Simulation summary

CuNi2Pd4Co in #99 | r2SCAN meta-GGA | atomic volume: 13.0 Å³/atom